We ran LDA on MnN2Se2 [C2/m] (spins 120° spiral) and found that its density of electronic states g(E) within roughly 0.4 eV on either side of the Fermi level is 0.422 states/eV per atom and its maximum local spin moment is 2.612 Bohr magnetons. We ran LDA on the Mo-Co-Ni compound Mo3Co4Ni5 [P4/mmm] (-2.25% axial strain along [110] at fixed cross-section) and found that its density of electronic states g(E) within roughly 0.4 eV on either side of the Fermi level is 1.252 states/eV per atom. When the Co-Sn-Al compound Co7SnAl4 [P-3m1] is calculated with r2SCAN, the density of electronic states g(E) within roughly 0.4 eV on either side of the Fermi level is 0.584 states/eV per atom, the DOS spin polarization near EF is -52.87 % and the maximum local spin moment is 1.771 Bohr magnetons. When Y3Cu2Pd2Ga4 [Cm] (+4.5% biaxial strain in the (001) plane) is calculated with MS0, the density of electronic states g(E) within roughly 0.4 eV on either side of the Fermi level is 0.552 states/eV per atom. When In7Ge5 (indium germanide) [Pmm2] is calculated with PBEsol, the density of electronic states g(E) within roughly 0.4 eV on either side of the Fermi level is 0.409 states/eV per atom. When Pt3TaTeSe7 [Pm] is calculated with HISS, the density of electronic states g(E) within roughly 0.4 eV on either side of the Fermi level is 0.310 states/eV per atom. When RuCo2Ni2Si10 (ruthenium cobalt nickel silicide) [R3m] (pressurized to 6 GPa) is calculated with PBEsol, the density of electronic states g(E) within roughly 0.4 eV on either side of the Fermi level is 0.266 states/eV per atom. We ran MVS on ordered Zr2AuZn0.75Hg0.25 [Immm] and found that its density of electronic states g(E) within roughly 0.4 eV on either side of the Fermi level is 0.896 states/eV per atom.